Computed values

According to r²SCAN+rVV10//rev-vdW-DF2, the reaction 1/2 [ScCl3]2(g) + 5/2 SiH2I2(g) → ScSi(s) + 3/2 SiCl2(g) + 5/2 H2(g) + 5 I(g) (remark: this method missed its lab check, putting depositions too far uphill) has a ΔEel for the reaction of 12.73 eV, a ΔrG at 200 °C, pi = 1 bar for every gas of 9.58 eV, a ΔrG at 300 °C, pi = 1 bar for every gas of 8.95 eV and a ΔrG at 400 °C, pi = 1 bar for every gas of 8.32 eV.
According to r²SCAN+rVV10, the band of the bend of SH bonded to Ge (the lower in wavenumber of 2 such; one mode per cell) at the reacting site before the step S-H* + HfCl4 → S-HfCl3* + HCl on Ge(100)-(2×1) with coadsorbed SH and H (one pair per dimer, all SH along one edge of the dimer row) (lateral cell size 1.3 nm²) has an ω_harm of 698 cm⁻¹ and a harmonic frequency with H replaced by D of 508 cm⁻¹.
At the r²SCAN-D4/SMD//B3LYP-D4 with no outer waters level, aqueous [Ru(C₂O₄)₂(H₂O)₂]⁻ + C₂O₄²⁻ ⇌ [Ru(C₂O₄)₃]³⁻ + 2 H₂O (ligand, in any protonation state: oxalate) (remark: the same calculation in ωB97M-V/SMD missed its lab check; the method's mean absolute error on like measurements is 10.1 log units) shows a log K for binding at 25 °C of 14.9.
At the RPBE//r²SCAN+rVV10 level, the removal of one surface atom as H2O(g) on a-Si₂N₂O with NH₂, OH and NH at 1.7, 3.4 and 3.4 per nm² respectively, after adsorption of 6.8 HF per nm² (lateral cell area of 1.18 nm²) (remark: not checked against measurements; a rebuilt layer, which a real surface needn't reach; an upper bound; one patch of a glass that a learned potential made; the starting surface has a lower form) shows an energy of removal at the most favourable site found, using surface ligands where any are needed of 0.36 eV.